C diffusion along the Σ17 (410)[001] symmetric tilt grain boundary in fcc Ag
functional: RPBE
remark: the same calculation in r2SCAN missed its lab check
E_m(C_i) along [001]: 0.31 eV
E_m(C_i) along [1-40]: 0.82 eV